First-principles data

We ran r2SCAN+rVV10 on the etch step (*O)3SiF + CF4(g) → (*O)2SiF2 + *OCF3 (CF4 breaking the Si-O back bond) on a-SiO2 (4.1 OH/nm²) (at the silicon atom that originally has one 1.58 Å Si-F bond and 1.60, 1.61 and 1.63 Å Si-O bonds, losing the 1.63 Å bond, 1.45 nm² per cell) (remark: one patch of a glass that a learned potential made; one site of one small amorphous model; the reference surface relaxed to a lower form; the surface is metastable, as it has a lower form) and found that its zero-point energy correction to the barrier relative to the adsorbed reactant is -0.01 eV, its zero-point vibrational energy (ZPVE) contribution to the transition state energy relative to isolated reactants is 0.00 eV, its ZPE correction to the reactant adsorption energy is 0.01 eV and its ZPE correction to ΔE_rxn (product relative to separated reactants) is 0.01 eV.